{"formula": "imidazole adsorbed on TiN(111), with a full layer of O in the places of the next N", "case": "not dissociated, surface concentration 1.08E14 cm-2", "xc": "r2SCAN+rVV10", "remark": "an idealized termination; a bond of the surface opens", "shortest bond from adsorbate N to surface Ti [Å]": 2.09, "largest change in C-N bond length on adsorption [Å]": -0.018}